| Compound | Space group | Case | Method | Result |
|---|---|---|---|---|
| K$_2$AgAuTe$_2$ | P$\bar{6}$m2, hexagonal | - | N12 | elastic stiffness coefficient c$_{33}$ 24.90 GPa; elastic stiffness coefficient c$_{44}$ 9.35 GPa; Poisson's ratio (Hill) 0.273; longitudinal wave velocity of the polycrystalline aggregate 2.860 km s⁻¹; isotropic aggregate V$_S$ 1.599 km s⁻¹; θ$_D$ from the mean sound velocity 167.3 K |
| zinc-blende ZnO | - | -1.2% uniaxial strain parallel to [001] | HSE06 | lowest zone-center optical phonon frequency (negative if imaginary) 383.4 cm⁻¹ |